Within PBEsol+D3(BJ), K₂H₂Te (space group C2/c) is found to have an E_form of -0.6 eV atom⁻¹.